{"compound": "initially bare amorphous HfO2, after adsorbing 0.8 HF per nm²", "system": "1.20 nm² cell", "method": "HSE06//r2SCAN+rVV10", "remark": "one patch of a glass that a learned potential made", "shift of the vacuum level from the unmodified surface, relative to the potential deep in the slab [eV]": -0.04}